Relaxed structures from a DFT study of Zr substituting for Al at the Σ5 (210)[001] symmetric tilt grain boundary in CsCl-type NiAl; one Zr atom per 0.37 nm² of boundary, pulled along its normal at 0 K with the lateral lattice held, 88-site bicrystal 5.7 Å across at its narrowest with boundaries 14 Å apart

They can include metastable forms, forms that only their symmetry keeps from distorting, and reference structures, such as a clean host or a free molecule. Many lattices were held, and may come from another functional. Learned potentials proposed many of the starting structures, and made any amorphous part.

A periodic cell (42 Al, 44 Ni and 2 Zr atoms), relaxed in RPBE with the lattice held, which leaves a tensile stress of 15.4 GPa along z:
88
Lattice="5.8323 0 0 2.9162 6.5207 0 0 0 32.9016" pbc="T T T"
Al 3.648 4.041 0.973
Al 6.548 4.039 0.971
Ni 5.098 6.001 1.717
Ni 8.014 6.001 1.864
Al 0.728 1.447 2.421
Al 3.635 1.447 2.424
Ni 2.181 3.412 3.038
Ni 5.097 3.45 3.118
Al 3.637 5.435 3.865
Al 6.558 5.434 3.863
Ni 5.097 0.927 4.514
Ni 2.181 0.928 4.594
Al 3.629 2.93 5.281
Al 6.564 2.93 5.279
Ni 5.097 4.925 5.975
Ni 8.011 4.945 6.072
Al 0.721 0.422 6.721
Al 3.636 0.423 6.726
Ni 2.175 2.424 7.459
Ni 5.099 2.426 7.451
Al 3.646 4.419 8.162
Al 6.543 4.423 8.166
Ni 5.087 6.417 8.908
Ni 8.016 6.406 8.865
Al 3.64 1.892 9.574
Al 6.546 1.894 9.591
Ni 2.178 3.885 10.28
Ni 5.091 3.899 10.311
Al 6.556 5.89 11.047
Al 3.628 5.89 11.066
Ni 2.191 1.395 11.712
Ni 5.076 1.397 11.708
Al 3.63 3.391 12.5
Al 6.552 3.394 12.492
Ni 5.119 5.367 13.235
Ni 7.975 5.374 13.257
Al 0.716 0.862 13.763
Al 3.631 0.846 13.903
Ni 2.139 2.86 14.634
Ni 5.126 2.862 14.642
Al 3.633 4.812 15.3
Ni 2.029 0.454 15.886
Ni 5.236 0.453 15.886
Zr 6.55 4.879 15.915
Al 2.187 2.484 17.421
Al 5.087 2.482 17.424
Ni 3.636 0.522 18.169
Ni 0.721 0.522 18.315
Al 5.099 5.075 18.875
Al 8.006 5.075 18.871
Ni 6.554 3.111 19.488
Ni 3.636 3.072 19.569
Al 2.176 1.088 20.314
Al 5.097 1.087 20.315
Ni 3.637 5.595 20.964
Ni 6.553 5.594 21.044
Al 2.17 3.592 21.729
Al 5.106 3.592 21.731
Ni 3.638 1.596 22.424
Ni 0.723 1.576 22.522
Al 5.098 6.099 23.177
Al 8.013 6.1 23.172
Ni 3.636 4.095 23.903
Ni 6.559 4.098 23.908
Al 2.191 2.099 24.616
Al 5.089 2.103 24.613
Ni 0.719 0.116 25.317
Ni 3.647 0.105 25.359
Al 2.188 4.628 26.041
Al 5.095 4.63 26.025
Ni 6.557 2.637 26.731
Ni 3.643 2.623 26.761
Al 2.178 0.632 27.499
Al 5.106 0.631 27.517
Ni 3.658 5.124 28.158
Ni 6.543 5.126 28.162
Al 2.182 3.127 28.944
Al 5.104 3.131 28.952
Ni 0.759 1.148 29.709
Ni 3.615 1.154 29.685
Al 8.018 5.66 30.213
Al 5.103 5.675 30.354
Ni 3.607 3.66 31.094
Ni 6.595 3.661 31.086
Al 5.1 1.709 31.751
Ni 3.497 6.068 32.336
Ni 6.706 6.067 32.337
Zr 2.183 1.643 32.367

A periodic cell (42 Al, 44 Ni and 2 Zr atoms), relaxed in RPBE with the lattice held, which leaves a tensile stress of 16.4 GPa along z:
88
Lattice="5.8323 0 0 2.9162 6.5207 0 0 0 33.3422" pbc="T T T"
Al 3.639 4.024 1.03
Al 6.557 4.021 1.028
Ni 5.097 6.002 1.722
Ni 8.014 5.998 1.913
Al 0.737 1.448 2.497
Al 3.626 1.448 2.5
Ni 2.181 3.428 3.141
Ni 5.098 3.449 3.182
Al 3.643 5.449 3.929
Al 6.552 5.448 3.927
Ni 5.097 0.935 4.588
Ni 2.181 0.95 4.701
Al 3.635 2.952 5.373
Al 6.558 2.952 5.371
Ni 5.097 4.956 6.066
Ni 8.01 4.973 6.153
Al 0.717 0.451 6.827
Al 3.639 0.452 6.834
Ni 2.174 2.454 7.555
Ni 5.098 2.464 7.572
Al 3.642 4.456 8.271
Al 6.545 4.46 8.276
Ni 8.016 6.446 8.986
Ni 5.085 6.455 9.032
Al 3.637 1.936 9.701
Al 6.547 1.938 9.72
Ni 2.179 3.934 10.415
Ni 5.088 3.943 10.437
Al 3.628 5.946 11.205
Al 6.555 5.944 11.177
Ni 2.193 1.452 11.86
Ni 5.073 1.454 11.861
Al 6.551 3.457 12.638
Al 3.629 3.455 12.654
Ni 5.12 5.444 13.368
Ni 7.972 5.451 13.394
Al 0.716 0.938 13.933
Al 3.629 0.919 14.083
Ni 2.132 2.953 14.796
Ni 5.132 2.954 14.801
Al 3.633 4.911 15.44
Ni 2.034 0.542 16.074
Ni 5.227 0.539 16.069
Zr 6.549 4.945 16.166
Al 2.177 2.5 17.698
Al 5.094 2.498 17.698
Ni 3.636 0.52 18.393
Ni 0.719 0.525 18.584
Al 5.107 5.075 19.169
Al 7.997 5.075 19.166
Ni 6.552 3.095 19.808
Ni 3.636 3.073 19.85
Al 2.181 1.076 20.596
Al 5.091 1.075 20.6
Ni 3.637 5.587 21.257
Ni 6.552 5.574 21.368
Al 2.175 3.572 22.04
Al 5.099 3.571 22.042
Ni 3.636 1.568 22.737
Ni 0.723 1.552 22.825
Al 5.095 6.07 23.501
Al 8.016 6.072 23.495
Ni 3.635 4.059 24.242
Ni 6.559 4.068 24.227
Al 2.188 2.063 24.947
Al 5.091 2.067 24.942
Ni 0.718 0.076 25.653
Ni 3.647 0.066 25.697
Al 2.186 4.585 26.39
Al 5.096 4.587 26.371
Ni 3.646 2.579 27.107
Ni 6.553 2.59 27.086
Al 2.178 0.578 27.844
Al 5.106 0.576 27.872
Ni 3.661 5.068 28.534
Ni 6.541 5.071 28.533
Al 2.182 3.064 29.307
Al 5.105 3.066 29.324
Ni 3.614 1.076 30.035
Ni 0.762 1.069 30.061
Al 8.018 5.582 30.605
Al 5.105 5.601 30.755
Ni 3.601 3.564 31.468
Ni 6.603 3.566 31.467
Al 5.101 1.608 32.109
Ni 3.507 5.981 32.741
Ni 6.7 5.978 32.745
Zr 2.185 1.575 32.838

A periodic cell (42 Al, 44 Ni and 2 Zr atoms), relaxed in RPBE with the lattice held, which leaves a tensile stress of 16.3 GPa along z:
88
Lattice="5.8323 0 0 2.9162 6.5207 0 0 0 33.5625" pbc="T T T"
Al 3.627 4.07 1.117
Al 6.566 4.067 1.114
Ni 5.096 6.068 1.718
Ni 8.013 6.053 1.964
Al 0.744 1.51 2.553
Al 3.616 1.51 2.556
Ni 5.096 3.503 3.244
Ni 2.18 3.501 3.267
Al 3.648 5.518 3.981
Al 6.543 5.517 3.978
Ni 5.096 0.998 4.638
Ni 2.179 1.023 4.772
Al 3.639 3.018 5.445
Al 6.549 3.017 5.442
Ni 5.095 5.029 6.134
Ni 8.007 5.036 6.193
Al 0.711 0.515 6.887
Al 3.641 0.517 6.893
Ni 2.172 2.514 7.617
Ni 5.095 2.527 7.642
Al 3.637 4.518 8.326
Al 6.545 4.523 8.332
Ni 8.014 6.51 9.047
Ni 5.082 6.516 9.08
Al 3.633 1.995 9.765
Al 6.546 1.999 9.787
Ni 2.178 3.994 10.472
Ni 5.083 4.001 10.486
Al 6.55 6.005 11.224
Al 3.625 6.01 11.259
Ni 2.193 1.509 11.936
Ni 5.066 1.511 11.937
Al 3.626 3.52 12.702
Al 6.547 3.519 12.681
Ni 5.116 5.516 13.404
Ni 7.968 5.521 13.429
Al 0.712 1.004 14.014
Al 3.626 0.981 14.169
Ni 2.126 3.031 14.817
Ni 5.131 3.032 14.815
Al 3.629 4.989 15.476
Ni 2.046 0.596 16.157
Ni 5.207 0.595 16.153
Zr 6.545 4.971 16.311
Al 2.167 2.463 17.886
Al 5.104 2.46 17.891
Ni 3.635 0.464 18.499
Ni 0.719 0.477 18.739
Al 5.115 5.02 19.33
Al 7.988 5.02 19.326
Ni 3.635 3.026 20.019
Ni 6.552 3.03 20.037
Al 2.188 1.013 20.752
Al 5.084 1.012 20.756
Ni 3.636 5.531 21.411
Ni 6.553 5.506 21.546
Al 2.182 3.51 22.217
Al 5.092 3.51 22.219
Ni 3.636 1.498 22.906
Ni 0.724 1.491 22.969
Al 5.09 6.01 23.668
Al 8.02 6.012 23.661
Ni 3.635 3.999 24.419
Ni 6.559 4.013 24.389
Al 2.185 2.004 25.107
Al 5.094 2.008 25.1
Ni 0.717 0.017 25.819
Ni 3.649 0.011 25.856
Al 5.098 4.531 26.539
Al 2.184 4.527 26.561
Ni 3.648 2.526 27.26
Ni 6.551 2.532 27.253
Al 2.18 0.519 27.998
Al 5.104 0.514 28.033
Ni 3.664 5.014 28.713
Ni 6.538 5.016 28.711
Al 2.184 3.004 29.455
Al 5.104 3.003 29.478
Ni 0.762 1 30.196
Ni 3.613 1.004 30.18
Al 8.018 5.517 30.793
Al 5.104 5.541 30.948
Ni 3.598 3.487 31.587
Ni 6.605 3.489 31.588
Al 5.102 1.53 32.249
Ni 3.525 5.927 32.933
Ni 6.682 5.925 32.936
Zr 2.186 1.553 33.096
